Calculated properties

Formula	System	Functional	Remark	Hubbard U of the defect level, U_eff, with q = 0 as the middle charge state [eV]
C_Si near the 4H-SiC(1-100)/SiO2 interface	site coordinated to 4 C in the 4H-SiC layer, at a distance of 5.6 Å from interface 2	r2SCAN	one site in one model; the same calculation in HSE06 missed its lab check	3.90